CrO4W [P-421m], +1.5% isotropic strain within the (110) plane by PBEsol → volume 10.4 Å³ per atom
GaInPSb [Pm], ε_[100] = -2.25%, uniaxial by PET-OMAD-S (machine-learned potential) → volume 26.6 Å³ per atom
Pt2Mo-type Ni2V [Immm], ε_[100] = +1.5%, uniaxial by PBEsol → largest V–ligand distance in the first coordination shell 2.535 Å, average Poisson strain -0.502 %
O6Si2Zr [C222], (010) plane strained biaxially by +4.5%, remaining dimensions unchanged by PET-MAD-S 1.6 (machine-learned potential) → E_strain 49.16 meV per atom, average in-plane stress (tensile positive) 9.736 GPa